Simulation summary

clean C54-TiSi₂(001), surface Ti atom (bonded to 8 Si, and to F of the adsorbate; level with the adsorbate-free surface's top heavy atom) beside intact adsorbed octafluorocyclobutane, adsorbed at a surface density of 0.64 × 10¹⁴ per cm² / r²SCAN+rVV10 (remark: the thin slab distorts; the surface is metastable, as it has a lower form; at best metastable, as a reacted form is lower) / shortest bond length Ti-Si: 2.53 Å / longest bond length Ti-Si: 2.89 Å / bond length Ti-F (to the adsorbate): 2.40 Å